Calculated properties

1. TiO2 glass, reaction Ti-O + HCl → Ti-Cl + H-O of one molecule with one Ti-O bond, averaged over 3 representative bonds: r2SCAN on r2SCAN+rVV10 geometries (remark: the same calculation in r2SCAN+rVV10 missed its lab check on reaction energies; a learned potential made the glass; the search is unsure in glasses with a metal; many such bonds gave no path; at some sites the attacked bond doesn't fully break) reaction energy (from the free gas and the empty glass, negative if favourable) 1.54 eV
2. CH2 on CH3/Rh(211) at a precoverage of 7.5 CH3/nm², periodic surface cell of 1.07 square nanometres: optB88-vdW//rev-vdW-DF2 (remark: the same calculation in rev-vdW-DF2 missed its lab check on clean surfaces; an adsorbed state may be short-lived) formation energy (against CH4(g) and H2(g)) 1.28 eV, change in adsorption energy from the clean surface (positive if weaker) 0.76 eV
3. beta-Ga2O3 [C2/m], Li on Ga's site next to a vacancy of O, on the Ga site with 4 O neighbours at a mean 1.84 Å and the O site with 3 Ga neighbours at a mean 1.91 Å, net spin 1 μB at charge +1 and 0 μB at charge 0: DD-r2SCAN (remark: such values missed their lab check) relaxation energy (charge +1, from the geometry of charge 0) 1.30 eV, Huang Rhys factor (charge +1, from the geometry of charge 0) 32, effective phonon energy (charge +1, along the +1/0 configuration coordinate) 36 meV, relaxation energy (charge 0, from the geometry of charge +1) 1.46 eV, Huang Rhys factor (charge 0, from the geometry of charge +1) 32, effective phonon energy (charge 0, along the +1/0 configuration coordinate) 41 meV
4. α-quartz SiO2 [P3_221], technetium-for-silicon substitution (TcSi), charge +1, spin 1, about C2 symmetry, nucleus: O with 1 Si at 1.66 Å and 1 Tc at 1.80 Å, 1.8 Å from the atom with the most spin, mean of 2 alike: PBEsol on HSE06 geometries isotropic ¹⁷O hyperfine coupling a -3.63 MHz, axial ¹⁷O hyperfine coupling b (A∥ = a + 2b) 5.88 MHz, quadrupole coupling eQVzz/h of ¹⁷O -4.58 MHz, net spin on the atom (in its Voronoi cell) 0.147 electrons
5. CH3CH2I* → CH2CH2I* + H* on Ir(111) precovered with 2.9 PF3/nm², periodic surface cell of 1.03 square nanometres: rev-vdW-DF2 (remark: this method missed its lab check on clean surfaces' barriers) activation barrier from the adsorbed reactant 1.06 eV, reverse activation barrier from the separately adsorbed products 0.98 eV, energy of the transition state less that on the clean surface, both relative to the gas 0.78 eV
6. Cl-covered Ge(001)-2×1, reaction AsH3(g) + Cl* → AsH2* + HCl(g) (exchange with a surface group; the two bonds swap partners) at a surface Ge atom, 2.56 nm² cell: HSE06-D3(BJ)//r2SCAN+rVV10 (remark: not checked against measurements; a higher saddle may lie on the way; the saddle covers only a later part of the step; the saddle covers only part of the step) reverse barrier (from the adsorbed products) 0.63 eV
7. gaseous SbCl2(NEtMe), name: dichloro(ethylmethylamido)antimony: ωB97X-D3(BJ) shortest Sb-Cl distance (center to ligand) 2.334 Å, longest Sb-Cl distance (center to ligand) 2.357 Å, Sb-N distance 1.975 Å, Cl-Sb-Cl angle 94 degrees, smallest Cl-Sb-N angle 96 degrees, largest Cl-Sb-N angle 99 degrees
8. hydroxylated (001) face of monoclinic-phase HfO2 bearing 7.6 bridging OH groups per square nanometer, C atom (in C6H16HfN2; bonded to 3 H and N; one of 2 alike) of the adsorbed product of the step O-H* + O-Hf(NEtMe)3* → (O)2Hf(NEtMe)2* + HNEtMe (earlier: Hf(NEtMe)4 binds at O-H and loses NEtMe as HNEtMe), surface coverage 0.95 nm⁻²: r2SCAN ΔSCF on r2SCAN+rVV10 geometries (remark: not checked against measurements; the product may have lower forms) core-level C 1s binding-energy shift (relative to C bonded to 3 H and N in gaseous Hf(NEtMe)4, a mean over 4 such atoms) -0.35 eV, initial-state part of the C 1s shift (relative to C bonded to 3 H and N in gaseous Hf(NEtMe)4, a mean over 4 such atoms) 0.68 eV, final-state (screening) part of the C 1s shift (relative to C bonded to 3 H and N in gaseous Hf(NEtMe)4, a mean over 4 such atoms) -1.03 eV
9. aq. H2O2 oxidation of Si(GeH3)(OH)2-GeH3 (Si-Ge bond, SiGe cluster model), 1 further explicit water, etchant at 1 mol/L, multistep oxidation: ωB97M-V/SMD//B3LYP-D4 (remark: this method missed its lab check; the change with temperature is unreliable; ωB97M-V's barriers for Ge and SiGe are far above those from measured etch rates) Gibbs energy barrier at 80 °C (largest rise from the reactants or any minimum reached first) 116.3 kJ/mol, log10 of the Eyring rate per bond in s⁻¹ (80 °C, 1 mol/L of etchant) -4.3
10. V_O–N pair near the Al2O3/In0.5Ga0.5As(110) heterointerface, a-Al2O3 region, distance d = 0.3 Å from interface 1, Al2O3 on the top In0.5Ga0.5As(110) face: HISS (remark: one site in one model; shallow levels aren't counted; includes a wider rearrangement of the stack) stable charge across the gap of In0.5Ga0.5As 0.00 e
11. Pd2Si [P-62m], He migration by the interstitial mechanism, in the fastest direction, within the (001) plane, under 1 bar of He, as if the solution stayed dilute and no compound formed: PBEsol + harmonic transition-state theory on rescaled r2SCAN geometries and vibrations (remark: not checked against measurements) log10 of the permeability in atoms/(m s) (100 °C) -40.0, log10 of the permeability in atoms/(m s) (400 °C) -15.1, log10 of the permeability in atoms/(m s) (800 °C) -3.5
12. interstitial H near the interface of amorphous Al2O3 on ZnO(11-20), depth 0.8 Å in ZnO from interface 1, O-bonded (1) at charge +1, Zn-bonded (2) at charge -1: r2SCAN (remark: one site in one model; not converged with the cell's size; its depth differs with its charge; the same calculation in HSE06 missed its lab check) effective correlation energy U (charge 0) -3.46 eV
13. gas-phase dissociative ionization e⁻ + SbCl2(OiPr) → SbCl2 + OiPr⁺ (rearranged) + 2 e⁻: r2SCAN-D4//ωB97X-D3(BJ) (remark: not checked against measurements) thermochemical threshold energy at 0 K 8.71 eV
14. aqueous-phase peracetic acid oxidation of the Si-Ge bond in a SiF3-Ge(GeH3)3 cluster representing SiGe, alternative path (not the lowest found) via multi-step oxidation, 3 extra explicit waters, 1 M etchant: LC-ωPBE-D3(BJ)/SMD//B3LYP-D4 (remark: this method missed its lab check; ωB97M-V's barriers for Ge and SiGe are far above those from measured etch rates) Gibbs energy barrier at 25 °C (largest rise from the reactants or any minimum reached first) 68.8 kJ/mol
15. zircon (ZrSiO4), iron-for-silicon substitution (FeSi): r2SCAN distance from the Fe atom to its nearest neighbour, O (charge +2) 1.64 Å, displacement of the Fe atom from the lattice site (charge +2) 0.00 Å, distance from the Fe atom to its nearest neighbour, O (charge +1) 1.69 Å, displacement of the Fe atom from the lattice site (charge +1) 0.00 Å, distance from the Fe atom to its nearest neighbour, O (charge 0) 1.75 Å, displacement of the Fe atom from the lattice site (charge 0) 0.00 Å
16. borosilicate glass with four B to 15 Si (modelled as Si30B8O72), reaction B-O + HCl → B-Cl + H-O of one molecule with one B-O bond, at one 1.37 Å bond picked for a low transition state, with the attacked B bonded to 3 O, and the leaving O to 1 B and 1 Si at an angle of 130° to the bond, in the product: r2SCAN+rVV10 (remark: the glass is a bond-switching model; the attacked bond doesn't fully break) distance from the attacked B to the leaving O 1.64 Å, distance from the attacked B to the molecule's Cl 1.89 Å, distance from the molecule's Cl to the transferred H 2.37 Å, distance from the leaving O to the transferred H 0.97 Å